Ta3Cu6La3Ba6O25 [Cmmm, orthorhombic] | r²SCAN+U | ρ: 7.44 g cm⁻³ | energy relative to competing phases: 13 meV atom⁻¹ | DOS(E_F): 0.05 per eV per atom
(20-23)-oriented CdZr2O surface [P63/mmc, hexagonal] | r2SCAN meta-GGA | surface energy γ: 1.3 J m⁻²